Q: What does r2SCAN+rVV10 give for BaSnO3(110)/cubic ZrO2(110)?
A: The work of separation is 1.80 J/m², the shortest distance across is 2.01 Å and the interface dipole is 0.621 eV.

Task: estimate the r2SCAN+rVV10 result for BaZrO3(100)/PbBrF(001).
Answer: work of separation 0.500 J/m², shortest distance across 3.01 Å and interface dipole 0.494 eV

Task: estimate the r2SCAN+rVV10 result for Cr2O3(01-12)/BiGaO3(001).
Answer: work of separation 1.55 J/m², shortest distance across 1.88 Å and interface dipole -1.48 eV

Task: estimate the r2SCAN+rVV10 result for NaBr(100)/MgO(100), coincidence cell 2.
Answer: work of separation 0.286 J/m², shortest distance across 2.64 Å and interface dipole 0.0221 eV

Task: estimate the r2SCAN+rVV10 result for MoSi2(001)/ScF3(110) (remark: this method failed a lab check: work of separation).
Answer: work of separation 0.881 J/m²

Q: What does r2SCAN+rVV10 give for Pt(100)/FePd(001), coincidence cell 2?
A: The work of separation is 6.44 J/m², the shortest distance across is 2.63 Å and the contact potential is 1.42 eV.

Q: What does r2SCAN+rVV10 give for R-3 MgPdF6(0001) on P63/mmc MoTe2(0001)?
A: The work of separation is 0.573 J/m², the shortest distance across is 2.97 Å and the interface dipole is 3.28 eV.

Task: estimate the r2SCAN+rVV10 result for TaN(10-10) [P-6m2]/Ti5Si3(10-10).
Answer: work of separation 3.89 J/m², shortest distance across 1.93 Å and contact potential 1.73 eV

Q: What does r2SCAN+rVV10 give for ZnSe(110)/SrTiO3(100), coincidence cell 3?
A: The work of separation is 0.639 J/m², the shortest distance across is 1.94 Å and the interface dipole is 2.42 eV.

Task: estimate the r2SCAN+rVV10 result for Pt(111)/Zr5Al3C(0001).
Answer: work of separation 6.53 J/m², shortest distance across 1.98 Å and contact potential 2.84 eV

Task: estimate the r2SCAN+rVV10 result for Fm-3m LiCl(100) on R-3m RbLaO2(10-14).
Answer: work of separation 0.345 J/m², shortest distance across 1.80 Å and interface dipole 0.564 eV

Task: estimate the r2SCAN+rVV10 result for Fm-3m Ir(110) on P-6m2 WC(10-10).
Answer: work of separation 5.63 J/m², shortest distance across 1.96 Å and contact potential -0.566 eV

Task: estimate the r2SCAN+rVV10 result for HoRh(110)/ZnSiAs2(110) (remark: this method failed a lab check: work of separation).
Answer: work of separation 2.10 J/m²

Task: estimate the r2SCAN+rVV10 result for LiF(100)/ZrOS(110).
Answer: work of separation 0.567 J/m², shortest distance across 2.04 Å and interface dipole -1.79 eV

Task: estimate the r2SCAN+rVV10 result for WC(10-10)/MoB(001).
Answer: work of separation 4.84 J/m², shortest distance across 1.63 Å and contact potential 0.940 eV

Q: What does r2SCAN+rVV10 give for Cmcm CaSO4(010) on P42/nmc HfO2(001), fit 3?
A: The work of separation is 0.734 J/m², the shortest distance across is 2.44 Å and the interface dipole is -0.494 eV.

Task: estimate the r2SCAN+rVV10 result for AlGaN2(100) [wurtzite (11-20)]/ZnO(11-20), coincidence cell 2.
Answer: work of separation 4.00 J/m², shortest distance across 1.83 Å and interface dipole 0.0963 eV

Task: estimate the r2SCAN+rVV10 result for InNbO4(110)/Y2O3(110).
Answer: work of separation 2.59 J/m², shortest distance across 1.99 Å and interface dipole 1.76 eV

Task: estimate the r2SCAN+rVV10 result for Pt2B(0001)/Si(111), coincidence cell 2 (remark: this method failed a lab check: work of separation).
Answer: work of separation 3.64 J/m²

Task: estimate the r2SCAN+rVV10 result for NaCl(100)/InGaP2(100) [zincblende (110)], coincidence cell 2.
Answer: work of separation 0.365 J/m², shortest distance across 2.82 Å and interface dipole -1.33 eV

Q: What does r2SCAN+rVV10 give for KZnF3(100)/hexagonal MoS2(0001)?
A: The work of separation is 0.449 J/m², the shortest distance across is 2.71 Å and the interface dipole is 0.475 eV.

Q: What does r2SCAN+rVV10 give for CeO2(111)/YOF(0001)?
A: The work of separation is 1.45 J/m², the shortest distance across is 2.40 Å and the interface dipole is -0.631 eV.

Q: What does r2SCAN+rVV10 give for GaS(0001)/InN(0001)A?
A: The work of separation is 0.505 J/m² and the shortest distance across is 1.63 Å.

Q: What does r2SCAN+rVV10 give for AuSn(10-11)/SnO2(100), coincidence cell 2 (remark: this method failed a lab check: work of separation)?
A: The work of separation is 0.958 J/m².

Task: estimate the r2SCAN+rVV10 result for TiC(100)/GaSb(100) (remark: this method failed a lab check: work of separation).
Answer: work of separation 1.09 J/m²

Task: estimate the r2SCAN+rVV10 result for Mo2B(101)/GaSb(110) (remark: this method failed a lab check: work of separation).
Answer: work of separation 2.67 J/m²

Q: What does r2SCAN+rVV10 give for P63/mmc Ru(0001) on Pm-3m MgPd(110), fit 4?
A: The work of separation is 3.24 J/m², the shortest distance across is 2.61 Å and the contact potential is 1.07 eV.

Q: What does r2SCAN+rVV10 give for HfRu(100)/cubic C(100), coincidence cell 2 (remark: this method failed a lab check: work of separation)?
A: The work of separation is 4.84 J/m².

Task: estimate the r2SCAN+rVV10 result for CaO2(001)/SnO2(110).
Answer: work of separation 0.719 J/m², shortest distance across 2.34 Å and interface dipole -0.654 eV

Q: What does r2SCAN+rVV10 give for Pm-3m HfRu(110) on Fd-3m MgAl2O4(110) (remark: this method failed a lab check: work of separation)?
A: The work of separation is 1.96 J/m².

Task: estimate the r2SCAN+rVV10 result for SrGd2O4(001)/SrTiO3(110).
Answer: work of separation 1.55 J/m², shortest distance across 1.94 Å and interface dipole -0.393 eV

Q: What does r2SCAN+rVV10 give for Rb2Se(110)/Cu3NbSe4(110), coincidence cell 2?
A: The work of separation is 0.668 J/m², the shortest distance across is 2.26 Å and the interface dipole is -0.782 eV.